| compound | symmetry | system | method | remark | result |
|---|---|---|---|---|---|
| monoclinic La$_{2}$NiGeO$_{6}$ | C2/m, #12 | neutral nickel antisite on the lanthanum site, 30-atom cell | LDA | not the ground state | net spin magnetic moment per cell 7 Bohr magnetons; max. atomic spin moment m$_{s}$ 1.503 Bohr magnetons |
| trigonal MnPt$_{2}$Ni$_{9}$ | P$\bar{3}$m1, #164 | (0001) face, 12.4 Å film | r2SCAN | doubtful: it includes the strain energy of another functional's geometry | γ$_{surf}$ 1.71 J m⁻² |
| rhombohedral ZrGe$_{2}$N$_{4}$ | R3m, #160 | aluminum-for-germanium substitution (3-fold site), 1 in 8 | SCAN0 | doubtful: the moment doesn't fit the electron count, so bands are partly filled on this k-mesh | calculated largest energy gap near the Fermi level 2.930 eV; calculated electronic gap between occupied and empty levels 0.000 eV; net spin magnetic moment per cell 0.750 Bohr magnetons; max. atomic spin moment m$_{s}$ 0.063 Bohr magnetons |
| monoclinic In$_{8}$Ga$_{4}$Sb$_{5}$P$_{7}$ | C2, #5 | - | PET-OMAD-S (machine-learned potential) | - | compression modulus 56 GPa |
| orthorhombic Cs$_{2}$Au$_{2}$SnS$_{4}$ | Fddd, #70 | neutral hydrogen at an interstitial site, 36-atom cell, from the pure elements | r2SCAN+D3(BJ)-ATM | - | formation enthalpy 1.08 eV |
| scheelite-type BaWO4 | I41/a | Bi substituting for W, 1 in 4 | PBEsol | - | net spin magnetic moment per cell 1 Bohr magnetons; max. atomic spin moment m$_{s}$ 0.157 Bohr magnetons |
| monoclinic PtPdIn | C2/m, #12 | (0 1 0) face, 8.2 Å film | r2SCAN+SOC | - | vacuum work function 4.66 eV |
| monoclinic H$_{2}$MnP$_{2}$O$_{7}$ | C2/c, #15 | germanium-for-phosphorus substitution, 1 in 8 | PBEsol | - | substitution energy 2.23 eV |